At the r2SCAN level, a freestanding 1.5-nm-diameter nanowire oriented along the [110] direction of AlPt (P2<sub>1</sub>3) (longitudinal transport at 300 K, one 84-atom Al<sub>42</sub>Pt<sub>42</sub> unit per period, from projections onto atom-centered spheres) (remark: magnetic here, unlike the bulk, perhaps spuriously; functionals differ widely on its moments; the k-mesh may miscount a channel) shows a fraction of the ballistic conductance carried by undercoordinated atoms of 64.0 %.
At the HSE06-D3(BJ)//r²SCAN+rVV10 level, dichlorobis(cyclopentadienyl)hafnium adsorbed on a full inhibitor layer of acetic acid (bound by AcOH + OH* → C2H3O2* + H2O; 6.7 per nm²) on non-crystalline HfO<sub>2</sub> with 6.7 surface OH groups per square nanometer (lateral cell area: 1.19 nm²) (remark: not checked against measurements; one patch of a glass that a learned potential made) shows an adsorption energy for molecular (undissociated) adsorption, negative if favourable of -0.98 eV.